- the aqueous cleavage of the Si-H bond of Si(AsH2)(SiH3)(OH)-H (a cluster model of silicon with arsenic) by F⁻, 3 further explicit waters, etchant at 1 mol/L, an alternative to the lowest path found, associative path: ωB97M-V/SMD//B3LYP-D4 (remark: this method missed its lab check) activation free energy at 25 °C (largest rise from the reactants or any earlier minimum) 91.7 kJ/mol
- the aqueous cleavage of the Si-Ge bond of SiH-Ge at a corner of a ten-atom cage cut from silicon and capped with H, as on a (111) face, with Si elsewhere (a cluster model of SiGe) by OH⁻, 3 further explicit waters, etchant at 1 mol/L, direct path with no adduct: ωB97M-V/C-PCM//B3LYP-D4 (remark: this method missed its lab check; ωB97M-V's barriers for Ge and SiGe are far above those from measured etch rates) activation free energy at 25 °C (largest rise from the reactants or any earlier minimum) 48.5 kJ/mol, log10 k (Eyring, per bond, k in s⁻¹, 25 °C, 1 M etchant) 4.3
- aqueous cleavage of the Si-O bond of Si(OH)2(O⁻)-OSiH3 (a cluster model of SiO2 in an alkali) by H3PO4, 3 further explicit waters, etchant at 1 mol/L, an alternative to the lowest path found, associative path: LC-ωPBE-D3(BJ)/SMD//B3LYP-D4 (remark: this method missed its lab check) activation free energy at 25 °C (largest rise from the reactants or any earlier minimum) 65.8 kJ/mol
- HF$_{2}$⁻-induced splitting of Si(CH$_{3}$)$_{3}$-NHSiH$_{3}$ (SiCN model cluster) at its Si–N bond under aqueous conditions, 3 further explicit waters, etchant at 1 mol/L, associative path: r2SCAN-D4/SMD//B3LYP-D4 (remark: this method missed its lab check; ωB97M-V's Si-N barriers are far below those from measured etch rates) activation free energy at 25 °C (largest rise from the reactants or any earlier minimum) 76.4 kJ/mol, log10 k (Eyring, per bond, k in s⁻¹, 25 °C, 1 M etchant) -0.6
- Ge wet-etch step modeled by Ge-Ge cleavage of the Ge(GeH$_{3}$)(OH)$_{2}$-GeH$_{3}$ cluster with H$_{3}$PO$_{4}$ in water, 3 further explicit waters, etchant at 1 mol/L, associative path: r2SCAN-D4/SMD//B3LYP-D4 (remark: this method missed its lab check; ωB97M-V's barriers for Ge and SiGe are far above those from measured etch rates) activation free energy at 25 °C (largest rise from the reactants or any earlier minimum) 129.5 kJ/mol, log10 k (Eyring, per bond, k in s⁻¹, 25 °C, 1 M etchant) -9.9
- HCl-mediated Si–N bond cleavage in the SiF$_{3}$-NHSiH$_{3}$ cluster model of SiN_x in water, 3 further explicit waters, etchant at 1 mol/L, its parts already together, associative path: LC-ωPBE-D3(BJ)/SMD//B3LYP-D4 (remark: this method missed its lab check; ωB97M-V's Si-N barriers are far below those from measured etch rates) ΔG‡ at 25 °C (maximum rise in G from the reactants or any prior on- or off-path minimum) 74.1 kJ/mol, decadic logarithm of the Eyring–Polanyi rate per bond in s⁻¹ at 25 °C with the pre-formed etchant complex at 1 mol dm⁻³ -0.2
- HCl-mediated Si–N bond cleavage in the Si(NH$_{2}$)$_{2}$F-NHSiH$_{3}$ cluster model of SiN_x in water, 3 further explicit waters, etchant at 1 mol/L, its parts already together, an alternative to the lowest path found, associative path: LC-ωPBE-D3(BJ)/SMD//B3LYP-D4 (remark: this method missed its lab check; ωB97M-V's Si-N barriers are far below those from measured etch rates) activation free energy at 25 °C (largest rise from the reactants or any earlier minimum) 122.6 kJ/mol
- the aqueous cleavage of the Si-O bond of Si(OH)2F-OSiH3 (a cluster model of SiO2) by water (helped by ethylenediamine), 3 further explicit waters, etchant at 1 mol/L, an alternative to the lowest path found, associative path: ωB97M-V/SMD//B3LYP-D4 (remark: this method missed its lab check) activation free energy at 25 °C (largest rise from the reactants or any earlier minimum) 49.7 kJ/mol